crystal & system & functional & remark & anharmonic wavenumber (Morse estimate) [cm-1] \\
\hline
low-cristobalite SiO2(101) (single-silanol coverage: 4.9 nm⁻²) & band of the O-H stretch of weakly hydrogen-bonded OH bonded to Si and Zn (one mode per cell) at the reacting site before the step Zn-O-H* + HfCl4 → Zn-O-HfCl3* + HCl (earlier: ZnMe2 binds at O-H and loses Me as CH4, then H2O replaces the grafted group's Me with OH, releasing CH4), in-plane cell area of 1.6 nm² & r²SCAN+rVV10 & such values missed their lab check in r2SCAN+rVV10; rough for a hydrogen-bonded group & 3475 \\